Computed values

trigonal TiMn2Se6 [P-3m1], 4 GPa by rev-vdW-DF2 → net magnetic moment μ 0.6 μB per atom
hexagonal ZrRhGa [P6_3/mmc] by SevenNet-l3i5 (machine-learned potential) → softest optical mode frequency at q = 0 (negative if unstable) -46.15 cm-1
cubic RhGe2 [Fm-3m] by HSEsol → theoretical energy band gap 0.0 eV
triclinic HfGe3O8 [P-1], P-1-ordered, unlike-pair fraction 41% by PET-MAD-S 1.6+D3(BJ) (machine-learned potential) → E − E(P2 ordering) -2.129 meV atom⁻¹
orthorhombic TaVPt8 [Cmmm] by PBEsol (remark: doubtful: the k-mesh, or the interpolation on it, may be too coarse) → DOS within ~0.2 eV of E_F 1.124 states/eV per atom
rhombohedral CuAuSn [R-3m] by SOGGA11 → mean atomic volume 20 Å³ per atom
cubic ordered PuSe0.25S0.75 [Pm-3m], (001) plane strained biaxially by +2.4% by PBEsol → mean atomic volume 23 Å³ per atom
rhombohedral CsNa2As [R-3m] by PBEsol → elastic stiffness constant C44 5.47 GPa, VRH Poisson's ratio 0.203, polycrystalline longitudinal sound velocity 2.842 km s⁻¹, aggregate shear-wave velocity V_S 1.734 km s⁻¹, Θ_D (elastic) 177.1 K
tetragonal FeIr4In3 [P4/mmm], +2.4% biaxial strain parallel to (001), zero out-of-plane strain by PBEsol → ⟨d_NN⟩ 2.763 Å, minimum distance from Ir to its nearest neighbors 2.732 Å, distance from Ir to its farthest first-shell neighbor 3.055 Å
orthorhombic Cu2GeTe3 [Imm2] by revTPSS → DOS within ~0.2 eV of E_F 0.170 states/eV per atom
rhombohedral SbAlF6 [R-3] by optB88-vdW → mean atomic volume 13 Å³ per atom
orthorhombic BeHgCdS3 [Imm2] by MACE-MPA-0 (machine-learned potential) → mean atomic volume 22 Å³ per atom
cubic NaAg3HfTe4 [P-43m] by r2SCAN → mean atomic volume 33 Å³ per atom
trigonal Pb5TaSb3O15 [P3m1] by TASK → theoretical energy band gap 2.2 eV
trigonal IrCu4Ag [P3m1], uniaxial strain ∥ [11-20]: +2% by LDA (remark: doubtful: the average over energy may be far from the value at the Fermi level itself, and can even change the other way) → DOS within ~0.2 eV of E_F 0.501 states/eV per atom
monoclinic KTlO [C2/m], uniaxial strain ∥ [010]: -1.2% by TASK → reciprocal of the direction-averaged inverse hole effective mass 1.762 m0